formula; symmetry; method; valence band effective density of states N_v at 300 K [cm^-3]; energy separation to the next valence band of the same spin [eV]
europium(II) carbodiimide; Pnma; DFT (r2SCAN); 5.9e+20; 0.00